Compound	System	Functional	Remark	Vacuum-level shift on going from the negatively to the positively polarised face [eV]
slab model of the orthorhombic Pca21 ZrO₂ (111) surface (free-standing, 4 cation layers)	polar axis c, with 1 × (OH⁻ added on the positive face and H⁺ added on the negative face) per 46 Å² cell	LDA on r2SCAN+rVV10 geometries	not checked against measurements; sensitive to the arrangement of H	0.32
slab model of the orthorhombic Pca21 Hf₀.₅Zr₀.₅O₂ (101) surface (free-standing, 8 cation layers)	polar axis c, Hf and Zr in alternate planes, at -3% biaxial strain, with 1 × (OH⁻ added on the positive face and H⁺ added on the negative face) per 35 Å² cell	r2SCAN on r2SCAN+rVV10 geometries	not checked against measurements; sensitive to the arrangement of H	0.01
slab model of the orthorhombic Pca21 HfO₂ (001) surface (free-standing, 6 cation layers)	polar axis c, at +1.5% biaxial strain, with 1 × (OH⁻ added on the positive face and H⁺ added on the negative face) per 27 Å² cell	PBEsol on r2SCAN+rVV10 geometries	not checked against measurements; sensitive to the arrangement of H	0.30